formula & symmetry & system & method & result \\
\hline
monoclinic AgW$_3$ & P2/m, monoclinic & -0.5% equibiaxial strain in (001) & DFT-PBE & DOS near E$_F$ (about ±0.2 eV) 0.644 states/eV per atom; E$_{strained}$ − E$_{unstrained}$ 0.824 meV atom⁻¹; average of the two in-plane principal stresses (tension taken as positive) -1.590 GPa \\
hexagonal Al$_3$As$_8$P$_3$ & P-6, hexagonal & - & DFT-PBEsol & ΔH$_f$ 0.14 eV/atom \\